Computed values

IrLa (space group No. 194) / DFT (r2SCAN) / elastic constant (C11) 138 GPa / elastic constant (C12) 77.4 GPa / elastic constant (C13) 78.2 GPa / elastic constant (C33) 154 GPa / elastic constant (C44) 30.0 GPa
BiO3Sc (space group No. 148) / hybrid DFT (HSE06) / theoretical band gap 3.4 eV
MgIn2F8 (space group C2/m) / DFT (r2SCAN) / gap slope with pressure 7.7 meV/GPa / theoretical gap slope with log volume -0.53 eV / hydrostatic bulk modulus 69.6 GPa
Au4Si4Y3 (space group No. 71) / DFT (r2SCAN) / plasma frequency 2.81 eV / rms Fermi velocity 5.43 ×10⁵ m/s / resistivity times mean free path 37.8 ×10⁻¹⁶ Ω m² / lowest plasma frequency 2.06 eV / highest plasma frequency 3.89 eV / resistivity times mean free path along best axis 22.0 ×10⁻¹⁶ Ω m²
H8Li6Mg (space group No. 225) / DFT (r2SCAN) / distance to the next valence band 0.00 eV
TlCoInCl6 (space group C2) / r2SCAN+U+rVV10 / field gradient Vzz (In) 0.61 ×10²¹ V/m² / field gradient's asymmetry (In) 0.81 / quadrupole coupling size (In) 11.4 MHz / highest NQR line (In) 1.80 MHz
Al3Cu2Hf3Ni (space group No. 189) / DFT (r2SCAN) / mean Bader charge (Hf) 1.49 e / mean Bader charge (Ni) -3.09 e / mean Bader charge (Cu) -2.36 e / mean Bader charge (Al) 1.11 e
La2N6Sr3U (space group No. 12) / DFT (r2SCAN) / electron density of states mass 5.1 m_e / effective density of conduction states at 300 K 2.9e+20 per cm³ / distance to the next conduction band 0.02 eV / hole mass 1.8 m_e / hole density of states mass 5.6 m_e / effective density of valence states at 300 K 3.3e+20 per cm³